Formula	System	Theory	Remark	Relative energy ΔE referenced to 0.875 perovskite CaTiO3 and 0.125 perovskite SrZrO3 [meV per formula unit]
perovskite CaTiO3 with 1 Ca replaced by Sr and 1 Ti by Zr in a supercell of 8 formula units	single quasi-random supercell, zero stress	LDA	not checked against measurements; the perovskite cell's tilts and polarity may come from its cation order	65.0